PET-OMat-S (machine-learned potential) run on Au3GaSb2 [I4/mmm, No. 139] finished: formation energy = -0.07 eV per atom
rVV10 run on BiAlSb2S6 [R3m] finished: formation energy = -0.54 eV per atom